compound & case & functional & remark & result \\
\hline
hydroxylated m-HfO2(-111) (2.3 terminal OH/nm², 2.3 bridging OH/nm²) & reaction O-H* + Ru(EtCp)2 → O-Ru(EtCp)* + EtCpH (Ru(EtCp)2 = bis(ethylcyclopentadienyl)ruthenium) at a full inhibitor layer of (dimethylamino)trimethylsilane (bound by SiMe3(NMe2) + H* → SiC3H9* + C2H7N; 3.1 per nm²), less one molecule per cell,, 1.31 nm² slab cell, gas phase at 10 Pa & transition-state theory on HSE06-D3(BJ)//r2SCAN+rVV10 & not checked against measurements; the reference layer relaxed to a lower form; with estimated vibrations & Arrhenius activation energy of the reaction from the adsorbed state (250 °C) 2.40 eV; log10 of the rate constant of the reaction from the adsorbed state in s⁻¹ (250 °C) -10.0; log10 of the reaction probability per collision (250 °C) -23.4 \\
clean (110) surface of tungsten & reaction [C4H9S]* + HfCl4 → Cl* + [C4H9S]HfCl3* at a full inhibitor layer of butanethiol (bound by BuSH → C4H9S* + ½ H2; 6.1 per nm²), less one molecule per cell,, 1.48 nm² slab cell, gas phase at 10 Pa & transition-state theory on optB88-vdW//r2SCAN+rVV10 & not checked against measurements; from a constrained structure, not a true saddle; the reference layer relaxed to a lower form; the top may be a constrained point on the way into the layer; with estimated vibrations & Arrhenius activation energy of the reaction from the adsorbed state (250 °C) 0.59 eV; log10 of the rate constant of the reaction from the adsorbed state in s⁻¹ (250 °C) 5.9; log10 of the reverse rate constant in s⁻¹ (250 °C) 3.6; log10 of the forward rate per site in s⁻¹, ignoring the reverse reaction (250 °C) -1.9 \\
methylated a-SiO2 (SiOCH model) with 2.8 Si-CH3 and 1.4 OH per nm² & reaction O-H* + Ru(acac)2(CO)2 → O-Ru(acac)(CO)2* + Hacac (Ru(acac)2(CO)2 = bis(acetylacetonato)dicarbonylruthenium) at a full inhibitor layer of acetic acid (bound by AcOH + OH* → C2H3O2* + H2O; 0.7 per nm²), 1.45 nm² slab cell, gas phase at 10 Pa & transition-state theory on optB88-vdW//r2SCAN+rVV10 & not checked against measurements; crowded by its periodic images; from a constrained structure, not a true saddle; one patch of a glass that a learned potential made; the slab may have a lower form; the top may be a constrained point on the way into the layer; with estimated vibrations & Arrhenius activation energy of the reaction from the adsorbed state (250 °C) 2.00 eV; log10 of the rate constant of the reaction from the adsorbed state in s⁻¹ (250 °C) -7.6 \\
amorphous Si3N4 film surface with NH2 and NH site densities of 4.3 and 4.3 nm⁻², respectively & reaction N-H* + HfCl4 → N-HfCl3* + HCl at a full inhibitor layer of (3-aminopropyl)triethoxysilane (bound by APTES → SiC9H22NO3* + H*; 1.7 per nm²), less one molecule per cell,, 1.16 nm² slab cell, gas phase at 10 Pa & transition-state theory on r2SCAN+rVV10 & not checked against measurements; an unconfirmed saddle; its edge-sharing tetrahedra may be unusually reactive; one patch of a glass that a learned potential made; the slab has a lower form; with estimated vibrations & Arrhenius activation energy of the reaction from the adsorbed state (250 °C) 0.74 eV; log10 of the prefactor of the reaction from the adsorbed state in s⁻¹ (250 °C) 13.1; log10 of the rate constant of the reaction from the adsorbed state in s⁻¹ (250 °C) 6.0; log10 of the reverse rate constant in s⁻¹ (250 °C) 12.2; log10 of the reaction probability per collision (250 °C) 0.0 \\